First-principles data

According to HSE06, ZrTe (space group Pnma) (on the lattice of TiTe) has a theoretical energy gap of 0.00 eV.
According to GLLB-SC, Cd₆TeS₅ (space group Cm) has an electron band mass of 0.17 m_e.
According to LDA+SOC, AlNaFr₂F₆ (space group Fm3̄m) has a ΔEf of -3.33 eV atom⁻¹.
At the PBEsol level, RbIrS2 (space group R3m) shows a static dielectric constant ε0 of 10.8.